Computed values

With SevenNet-l3i5 (machine-learned potential), we obtain for orthorhombic Y4SbTe3 (Cmmm, orthorhombic) an atomic volume of 29.7 Å^3/atom.
Calculations on orthorhombic Be8HfNb3 (Fmmm, orthorhombic) with r2SCAN yield an atomic volume of 11.9 Å^3/atom.
Calculations on half-Heusler TaIrGe with r²SCAN+SOC yield an atomic volume of 17.8 Å^3/atom.
Calculations on Pd2Pb (P63/mmc) (-1% biaxial strain in the (0001) plane) with EAM (force field) yield an atomic volume of 19.3 Å^3/atom.
With r2SCAN, we obtain for orthorhombic Ti5Mo6Cu (Immm, orthorhombic) an atomic volume of 15.3 Å^3/atom.
Calculations on monoclinic PbCd3S4 (Pm, monoclinic) with HSE06 yield an atomic volume of 27.6 Å^3/atom.
Calculations on trigonal GaGeSb (P-3m1, trigonal) with PET-MAD-S 1.6 (machine-learned potential) yield an atomic volume of 27.2 Å^3/atom.
Calculations on VMo2Se6 (P-31m) with rVV10 yield an atomic volume of 21.1 Å^3/atom.